PBE+U predicts that InGaZnO4 (R3m) has a computed maximum bandgap in the neighbourhood of the Fermi energy of 1.595 eV and a computed electronic gap between occupied and empty levels of 1.595 eV. In the lab, InGaZnO4 (phase not stated) shows a band gap of 3.4 eV. PBEsol gives MgO5TiZr (Amm2, #38) a computed maximum bandgap in the neighbourhood of the Fermi energy of 3.042 eV and a computed electronic gap between occupied and empty levels of 3.042 eV. HSE03 gives HfO2 (Pca21, #29) a computed maximum bandgap in the neighbourhood of the Fermi energy of 5.760 eV and a computed electronic gap between occupied and empty levels of 5.760 eV. In experiments on HfO2 (phase not stated), the band gap is 5.8 eV. PBEsol+D3(BJ) predicts that a S substitutional on N (next to 3 Ga and 1 In) in AlGa2In3N6 (Cm, #8) (1 in every 18 substituted) has a computed maximum bandgap in the neighbourhood of the Fermi energy of 0.451 eV and a computed electronic gap between occupied and empty levels of 0.000 eV.